Computed values

crystal  method  log10(ρc [Ω·cm²])
P substituting for Si in atomic layer 1 (site 3, coordinated by 2 Ti, 1 Ge and 2 Si) in sample 1 of an amorphous Ti0.62(Si,Ge)0.38 contact on Si0.5Ge0.5  a tunnelling model on HSE06 with spin–orbit coupling  -8.97
substitutional Al on Si site 1 (2 Ge and 2 Si neighbors) in layer 5 of the a-Ti0.50(Si,Ge)0.50/Si0.5Ge0.5 interface (sample 2)  a tunnelling model on r2SCAN (VASP, relaxed)  -9.40